Simulation summary

Within PET-MAD-S 1.6 (machine-learned potential), ZrRuAl (Cmcm) is found to have a polycrystalline shear modulus in the Voigt-Reuss-Hill approximation of 59.52 GPa, a polycrystalline Young's modulus (Hill) of 157.0 GPa, a Poisson's ratio ν$_{H}$ in the Hill approximation of 0.319, a longitudinal sound velocity v$_{l}$ (polycrystalline) of 5.630 km s⁻¹, a transverse elastic wave velocity in the polycrystal of 2.902 km s⁻¹ and an elastic-constant Debye temperature T$_{D}$ of 375.0 K.
Zn3CuS4 (P-43m) was studied in PET-OMAD-S (machine-learned potential), where its polycrystalline shear modulus in the Voigt-Reuss-Hill approximation equals 23.64 GPa, its polycrystalline Young's modulus (Hill) equals 64.38 GPa, its enthalpy of mixing ΔH$_{mix}$ from the F-43m end members ZnS and CuS equals 54.13 meV atom⁻¹, its Poisson's ratio ν$_{H}$ in the Hill approximation equals 0.362, its longitudinal sound velocity v$_{l}$ (polycrystalline) equals 5.023 km s⁻¹ and its transverse elastic wave velocity in the polycrystal equals 2.338 km s⁻¹.
SrPtPoO$_{6}$ (P312) was studied in PBEsol, where its polycrystalline shear modulus in the Voigt-Reuss-Hill approximation equals 41.85 GPa, its polycrystalline Young's modulus (Hill) equals 109.2 GPa, its C11 equals 196.2 GPa, its C12 equals 98.17 GPa and its C13 equals 59.25 GPa.
Within MACE-MPA-0 (machine-learned potential), PtNi12Sb3 (P4/mmm) is found to have a polycrystalline shear modulus in the Voigt-Reuss-Hill approximation of 70.57 GPa, a polycrystalline Young's modulus (Hill) of 186.4 GPa, a C11 of 250.9 GPa, a C12 of 132.8 GPa, a C13 of 138.3 GPa and a C33 of 242.5 GPa.
K$_{2}$NiCl$_{5}$ (I4mm) was studied in r2SCAN, where its polycrystalline shear modulus in the Voigt-Reuss-Hill approximation equals 6.07 GPa, its polycrystalline Young's modulus (Hill) equals 16.19 GPa, its C11 equals 26.04 GPa, its C12 equals 11.54 GPa, its C13 equals 13.07 GPa and its C33 equals 20.40 GPa.
Within PBEsol, La$_{2}$Pt$_{2}$Au (P4/mbm) is found to have a polycrystalline shear modulus in the Voigt-Reuss-Hill approximation of 26.59 GPa, a polycrystalline Young's modulus (Hill) of 73.25 GPa, a C11 of 117.2 GPa, a C12 of 95.37 GPa, a C13 of 79.81 GPa and a C33 of 153.5 GPa.
Within PET-OMat-S (machine-learned potential), W$_{6}$PdIr (Pm-3) is found to have a polycrystalline shear modulus in the Voigt-Reuss-Hill approximation of 85.74 GPa, a polycrystalline Young's modulus (Hill) of 233.2 GPa, a highest zone-center phonon frequency of the computed cell of 241.9 cm^-1, an enthalpy of mixing ΔH$_{mix}$ from the Pm-3n end members W$_{3}$Ir and W$_{3}$Pd of 4.395 meV atom⁻¹, a Poisson's ratio ν$_{H}$ in the Hill approximation of 0.360 and a longitudinal sound velocity v$_{l}$ (polycrystalline) of 4.621 km s⁻¹.
Ba$_{4}$Na$_{4}$SeS$_{3}$F$_{4}$ (I4mm) was studied in PET-MAD-S 1.6 (machine-learned potential), where its polycrystalline shear modulus in the Voigt-Reuss-Hill approximation equals 22.64 GPa, its polycrystalline Young's modulus (Hill) equals 57.48 GPa, its highest zone-center phonon frequency of the computed cell equals 324.5 cm^-1, its enthalpy of mixing ΔH$_{mix}$ from the P4/nmm end members BaNaSeF and BaNaSF equals 2.162 meV atom⁻¹, its Poisson's ratio ν$_{H}$ in the Hill approximation equals 0.269 and its longitudinal sound velocity v$_{l}$ (polycrystalline) equals 4.224 km s⁻¹.